First-principles data

When the Pt(Au) alloy at 650 K is calculated with r2SCAN, the GB segregation energy at the energetically preferred site is -0.383 eV and the volume change per solute atom is 1.98 Å3.